DFT results

1. WCr3O6 in R3: hybrid DFT (HSE06) volume per atom 10.1 Å³ per atom
2. Tc2W2Pb3O13 in Cm: r2SCAN+U volume per atom 14.3 Å³ per atom
3. Ti2NiS4 in C2/m: DFT (PBE) volume per atom 16.1 Å³ per atom
4. Y2CI2 in P-3m1: r2SCAN+rVV10 volume per atom 27.0 Å³ per atom
5. InBa2KO4 in I-42m: r2SCANh volume per atom 18.0 Å³ per atom
6. VCrS3 in P-31c: DFT (r2SCAN) volume per atom 17.5 Å³ per atom
7. Co2VCa2Ge5 in Ibam: DFT (r2SCAN) volume per atom 16.9 Å³ per atom
8. Be2B2O5 in Ccc2: DFT (r2SCAN) volume per atom 7.5 Å³ per atom
9. Mo3Lu2O12 in R32: DFT (PBE) volume per atom 21.3 Å³ per atom
10. BaCaFe4O7 in Cc: r2SCAN+U volume per atom 14.0 Å³ per atom
11. PdFeOCl3 in P2_1/m: hybrid DFT (HSE06) volume per atom 23.4 Å³ per atom
12. Li47N11Te7 in P1: DFT (r2SCAN) volume per atom 12.8 Å³ per atom